Calculated properties

Calculations on FeNbTe4 [Pmn21] with r2SCAN+rVV10 yield a closest Fe–Te contact distance of 2.61 Å and a closest Nb–Te contact distance of 2.67 Å.

With r2SCAN, we obtain for Ni4Pd2Pt [Cmmm] a closest Ni–Ni contact distance of 2.42 Å, a closest Ni–Pd contact distance of 2.60 Å and a closest Ni–Pt contact distance of 2.63 Å.